DFT results

At the r2SCAN meta-GGA level, PbO2 (space group Pnma) shows a calculated band gap of 0.00 eV. Experiment gives PbO2 (β, P42/mnm) an optical gap of 1.7 eV.
At the r2SCAN meta-GGA level, MgZnSiO4 (space group I212121) shows a total magnetic moment per atom of 0.00 μB per atom.
According to r2SCAN meta-GGA, the RuBi6O12(20-1) surface (space group P-1, triclinic) has a specific surface energy of 0.45 J/m².
At the r2SCAN meta-GGA level, CoCa3O4 (space group I-43m, cubic) (remark: the magnetic order is undecided) shows a maximum on-site magnetic moment of 2.59 μ_B, a magnetization of 0.35 T and an E(lowest non-FM order) − E(FM) of 0.0 meV per magnetic atom.
At the r2SCAN meta-GGA level, Al2YC2 (space group P6_3/mmc, hexagonal) shows a formation energy of -0.39 eV atom⁻¹.
At the r2SCAN+rVV10 level, Cs2HfSb2 (space group Ibam) shows a cell volume per atom of 45.9 Å^3/atom.
At the r2SCAN meta-GGA level, Al9O14 (space group C2/m) shows a shear modulus μ of 103 GPa and a tensile modulus of 262 GPa.
According to r2SCAN meta-GGA, fluorite-type MnF2 has a shear modulus μ of 36 GPa and a tensile modulus of 99 GPa. In the lab, MnF2 (rutile, P42/mnm) shows a shear modulus of 29.99 GPa (293 K, Hill average of single-crystal constants, pulse ultrasonic).
At the r2SCAN meta-GGA level, Ta4Mg5O15 (space group P1, triclinic) shows a bulk modulus K of 171 GPa.
According to PET-MAD corrected by r2SCAN, by classical dynamics, Cu5SeS2 (space group Cmc2_1, orthorhombic) (element: Cu, temperature: 600, vacancies: 0) has a log D_tr (or upper bound) for Cu in the ideal lattice at T = 600 K of -5.13 log₁₀ of cm²/s and an Arrhenius barrier E_act for Cu diffusion in the ideal crystal, by MD with a DFT-corrected force field of 0.22 eV.
At the r2SCAN meta-GGA level, the Nb3Ti8SbO26(001) surface (space group P2/m, monoclinic) (on: cation) shows an adsorption energy of NH3 at a cation site of -1.14 eV.
At the r2SCAN+rVV10 level, WMo3Te8 (space group P63/mmc) shows a bulk modulus K of 40 GPa.
At the r2SCAN meta-GGA level, AgFeCl3 (space group R-3) shows a cell volume per atom of 21.8 Å^3/atom.
According to r2SCAN-L, In3IrB4O12 (space group P-1, triclinic) (element: O) has a mean ¹⁷O chemical shielding σ_iso of 224 ppm and a site-to-site variation in ¹⁷O isotropic magnetic shielding of 137 ppm.
At the r2SCAN meta-GGA level, Ta8CsSi8N20 (space group P-6m2, hexagonal) shows a formation energy of -1.26 eV atom⁻¹.
At the r2SCAN+U, scaled to measurement level, CaB2F8 (space group Pnma, orthorhombic) shows a Mn²⁺ luminescence energy from r2SCAN+U of 2.50 eV.
According to DFT (PBEsol), TiAlLaBaO6 (space group P4bm, tetragonal) has a total magnetic moment per atom of 0.00 μB per atom.
According to r2SCAN meta-GGA, ThCaB4C4 (space group P4/mnc, tetragonal) has a total magnetic moment per atom of 0.00 μB per atom.
According to r2SCAN+rVV10, In26WLiP26 (space group F-43m, cubic) has a maximum on-site magnetic moment of 3.08 μ_B, a magnetization of 0.00 T and an E(lowest non-FM order) − E(FM) of -6 meV per magnetic atom.
According to band alignment in G0W0 (on r2SCAN's bands), the In5O6HCl4(010) surface (space group Cmc2_1, orthorhombic) has an E_vac − E_VBM at the G0W0 level of 9.20 eV and a G0W0 electron affinity of the most stable surface of 5.21 eV.
At the r2SCAN meta-GGA level, CaMgS2 (space group R-3m) shows an electronic contribution to the dielectric constant from r2SCAN of 4.81.
At the r2SCAN+rVV10 level, TlTc2Mo7 (space group P4/nmm, tetragonal) (no spin) shows a cell volume per atom of 16.3 Å^3/atom.
At the DFT (PBEsol) level, Nb2PbO6 (space group R3m, rhombohedral) shows a mass density of 6.46 g/cm3 and an energy above the lowest-energy combination of other phases of 46 meV/atom. In the lab, Nb2PbO6 (changbaiite, R3m) shows a density of 6.48 g/cm³.
According to r2SCAN+rVV10, Y6Zr3N8F2 (space group R-3m) (remark: metallic, and in good metals electrons carry most of the heat) has a Debye-averaged speed of sound of 4.43 km s⁻¹, a longitudinal sound velocity along the fastest direction of 7.57 km s⁻¹, a speed of the slowest acoustic mode in its slowest direction of 3.38 km s⁻¹, a polycrystalline acoustic impedance of 41.7 MRayl and a κ_min (Cahill, 300 K) of 1.20 W m-1 K-1.